Calculated properties

1. Sr3CaS3O (space group P4/mmm, No. 123): hybrid DFT (HSE06) Γ-point frequency of the computational cell's topmost phonon branch 269.9 cm^-1
2. ordered Si0.5Ge0.5C (space group P-4m2, No. 115): DFT (PBEsol) Γ-point frequency of the computational cell's topmost phonon branch 790.8 cm^-1, mixing enthalpy with respect to F-43m SiC and F-43m GeC 6.702 meV atom⁻¹
3. PdMg (space group R-3m): DFT (PBEsol) Γ-point frequency of the computational cell's topmost phonon branch 281.2 cm^-1
4. CsNa2SbS4 (space group I-42m, No. 121): DFT (r2SCAN) Γ-point frequency of the computational cell's topmost phonon branch 374.7 cm^-1